Calculated properties

amorphous InGaZnO4, Zn atom (bonded to 4 O; 3.71 Å from the defect) at an O vacancy (charge 0; the missing O was bonded to 1 In and 3 Zn; nearest metals Zn at 1.6 Å, Zn at 1.8 Å, In at 1.9 Å, Zn at 2.5 Å and Ga at 3.3 Å) by r2SCAN (remark: not checked against measurements; a learned potential made the glass; with the core hole its sign may differ) => ΔEB(Zn 1s, initial state) with respect to the pristine-film Zn average 0.13 eV, defect-induced initial-state shift in the Zn 1s binding energy of the same atom -0.07 eV